Computed values

Task: estimate the r²SCAN+rVV10 result for a neutral Sb atom on As's site in clean GaAs(110) surface (1.35 nm² surface cell).
Answer: mean Sb–host bond length with Sb in the top atomic layer 2.62 angstrom, average bond length between Sb in the second atomic layer and its host neighbors 2.59 angstrom, bond length averaged over all bonds from a third-atomic-layer Sb atom to the host lattice 2.60 angstrom, mean length of the Sb atom's bonds to the host (in the fourth atomic layer) 2.58 Å and mean Sb-host bond distance (Sb in the 6th atomic layer) 2.58 angstrom

Q: What does r²SCAN+rVV10 give for the reaction Sb (adatom) + As (top layer) → Sb (top layer) + As (adatom) (incorporation of an adatom) on clean Si(001)-2×1, with its top layer of As (2.36 nm² cell)?
A: The bond length averaged over the Sb adatom's bonds to the host lattice is 2.64 angstrom and the average bond length between Sb in the topmost layer and the host atoms is 2.62 angstrom.